First-principles data

Calculations on CaZn3S4 (Amm2) with r2SCAN-L yield a ΔH_f of -1.14 eV per atom.